Calculated properties

- YAgF$_4$ (P4/mmm), on the lattice of AgSbF4: RS-DDH optical absorption threshold at 10 per micron 9.559 eV, reflectance at 589 nm 3.730 %, RI at 589 nm 1.479, extinction coefficient κ (λ = 589 nm) 0.000, RI at 193 nm 1.562, extinction coefficient κ (λ = 193 nm) 0.000
- SrAsH (R3m), +1.5% biaxial strain in the (0001) plane, other dimensions held: DFT-r2SCAN optical absorption threshold at 10 per micron 2.240 eV, reflectance at 589 nm 28.23 %, RI at 589 nm 3.256, extinction coefficient κ (λ = 589 nm) 0.181, RI at 193 nm 1.762, extinction coefficient κ (λ = 193 nm) 1.784
- anorpiment (As2S3) (P-1): HSE06+D3(BJ) optical absorption threshold at 10 per micron 3.317 eV, reflectance at 589 nm 21.63 %, RI at 589 nm 2.739, extinction coefficient κ (λ = 589 nm) 0.000, RI at 193 nm 2.332, extinction coefficient κ (λ = 193 nm) 1.885 [experiment: As2S3 (amorphous): refractive index 2.7 (at 500 nm, 298 K)]
- LiSbS$_2$ (Pnma): GW (G₀W₀@PBE) optical absorption threshold at 10 per micron 2.892 eV, reflectance at 589 nm 25.37 %, RI at 589 nm 3.030, extinction coefficient κ (λ = 589 nm) 0.000, RI at 193 nm 1.621, extinction coefficient κ (λ = 193 nm) 1.790
- PbGe$_3$Te$_4$ (R3m), at 3 GPa: DFT-PBEsol optical absorption threshold at 10 per micron 0.760 eV, reflectance at 589 nm 73.33 %, RI at 589 nm 4.002, extinction coefficient κ (λ = 589 nm) 5.917, RI at 193 nm 1.129, extinction coefficient κ (λ = 193 nm) 1.921
- Zn$_2$BaSi$_2$O$_7$ (Cmcm), +4.5% shear strain between [100] and [001]: DFT-HSE06 optical absorption threshold at 10 per micron 6.849 eV, reflectance at 589 nm 6.035 %, RI at 589 nm 1.651, extinction coefficient κ (λ = 589 nm) 0.000, RI at 193 nm 1.898, extinction coefficient κ (λ = 193 nm) 0.102
- AlTlPo$_2$ (I4/mcm): DFT-HSE06 optical absorption threshold at 10 per micron 1.930 eV, reflectance at 589 nm 38.19 %, RI at 589 nm 4.082, extinction coefficient κ (λ = 589 nm) 0.768, RI at 193 nm 1.375, extinction coefficient κ (λ = 193 nm) 2.288
- MgGeF6 (P-31c): HSEsol optical absorption threshold at 10 per micron 9.039 eV, reflectance at 589 nm 2.586 %, RI at 589 nm 1.383, extinction coefficient κ (λ = 589 nm) 0.000, RI at 193 nm 1.446, extinction coefficient κ (λ = 193 nm) 0.000
- LaTaN2O (P3221): DFT-r2SCAN optical absorption threshold at 10 per micron 2.217 eV, reflectance at 589 nm 30.70 %, RI at 589 nm 3.442, extinction coefficient κ (λ = 589 nm) 0.369, RI at 193 nm 2.185, extinction coefficient κ (λ = 193 nm) 1.414
- BiZnMgSbN$_4$ (Pc), +2% biaxial strain in the (001) plane, other dimensions held: DFT-PBEsol optical absorption threshold at 10 per micron 1.581 eV, reflectance at 589 nm 25.81 %, RI at 589 nm 2.584, extinction coefficient κ (λ = 589 nm) 1.042, RI at 193 nm 2.036, extinction coefficient κ (λ = 193 nm) 1.668
- InMg$_2$SbO$_6$ (R3): sX-LDA optical absorption threshold at 10 per micron 4.759 eV, reflectance at 589 nm 9.207 %, RI at 589 nm 1.871, extinction coefficient κ (λ = 589 nm) 0.000, RI at 193 nm 2.072, extinction coefficient κ (λ = 193 nm) 0.511
- HgCd$_2$MgS$_4$ (I-42m): DFT-r2SCAN optical absorption threshold at 10 per micron 2.982 eV, reflectance at 589 nm 19.86 %, RI at 589 nm 2.581, extinction coefficient κ (λ = 589 nm) 0.241, RI at 193 nm 2.419, extinction coefficient κ (λ = 193 nm) 1.382
- Sr2HgGe (Fm-3m): TASK optical absorption threshold at 10 per micron 0.765 eV, reflectance at 589 nm 64.22 %, RI at 589 nm 2.339, RI at 193 nm 1.380
- In$_2$SSe$_2$ (I4$_1$md), at 2 GPa: DFT-r2SCAN optical absorption threshold at 10 per micron 3.041 eV, reflectance at 589 nm 20.12 %, RI at 589 nm 2.623, extinction coefficient κ (λ = 589 nm) 0.091, RI at 193 nm 1.813, extinction coefficient κ (λ = 193 nm) 1.996
- ScCl$_3$ (Pmmn): HSE06+D3 optical absorption threshold at 10 per micron 4.818 eV, reflectance at 589 nm 8.544 %, RI at 589 nm 1.826, extinction coefficient κ (λ = 589 nm) 0.000, RI at 193 nm 1.991, extinction coefficient κ (λ = 193 nm) 0.553
- 8H-SiC (P6$_3$mc), +5.4% shear strain between [11-20] and [1-100]: r2SCAN+rVV10 optical absorption threshold at 10 per micron 5.045 eV, reflectance at 589 nm 20.55 %, RI at 589 nm 2.659, extinction coefficient κ (λ = 589 nm) 0.000, RI at 193 nm 4.024, extinction coefficient κ (λ = 193 nm) 1.162 [experiment: unstrained SiC (moissanite, P63mc): refractive index 2.67]
- TiSnCl$_6$ (Fm-3m): DFT-PBEsol optical absorption threshold at 10 per micron 2.386 eV, reflectance at 589 nm 24.42 %, RI at 589 nm 2.949, extinction coefficient κ (λ = 589 nm) 0.117, RI at 193 nm 1.008, extinction coefficient κ (λ = 193 nm) 0.629
- CaSbO$_3$ (R-3), +3% shear strain between [11-20] and [0001]: DFT-r2SCAN optical absorption threshold at 10 per micron 2.475 eV, reflectance at 589 nm 20.45 %, RI at 589 nm 2.651, extinction coefficient κ (λ = 589 nm) 0.002, RI at 193 nm 2.017, extinction coefficient κ (λ = 193 nm) 1.051
- MgIn2SnO6 (P-3m1): GW (G₀W₀@HSE06) optical absorption threshold at 10 per micron 3.685 eV, reflectance at 589 nm 12.80 %, RI at 589 nm 2.114, extinction coefficient κ (λ = 589 nm) 0.009, RI at 193 nm 1.954, extinction coefficient κ (λ = 193 nm) 0.536
- ordered Ge$_{1.5}$Si$_{1.5}$C (Pmm2): TASK optical absorption threshold at 10 per micron 2.722 eV, reflectance at 589 nm 31.16 %, RI at 589 nm 3.512, extinction coefficient κ (λ = 589 nm) 0.222, RI at 193 nm 2.007, extinction coefficient κ (λ = 193 nm) 3.367
- HgPb$_4$O$_5$ (I4/m): MS-PBEl optical absorption threshold at 10 per micron 1.583 eV, reflectance at 589 nm 36.82 %, RI at 589 nm 3.721, extinction coefficient κ (λ = 589 nm) 1.126, RI at 193 nm 1.815, extinction coefficient κ (λ = 193 nm) 1.734
- GeSiO$_3$ (Pm-3m), on the lattice of GeTiO3: GW (G₀W₀@PBE) optical absorption threshold at 10 per micron 3.802 eV, reflectance at 589 nm 19.63 %, RI at 589 nm 2.591, extinction coefficient κ (λ = 589 nm) 0.000, RI at 193 nm 2.126, extinction coefficient κ (λ = 193 nm) 2.190
- IrLa$_6$O$_{12}$ (R-3): DFT-PBEsol (remark: doubtful: two programs disagree under PBEsol) optical absorption threshold at 10 per micron 1.492 eV, reflectance at 589 nm 20.43 %, extinction coefficient κ (λ = 589 nm) 1.051
- triclinic MoMgSr$_2$O$_6$: DFT-PBEsol optical absorption threshold at 10 per micron 2.813 eV, reflectance at 589 nm 19.39 %, RI at 589 nm 2.574, extinction coefficient κ (λ = 589 nm) 0.000, RI at 193 nm 2.121, extinction coefficient κ (λ = 193 nm) 0.084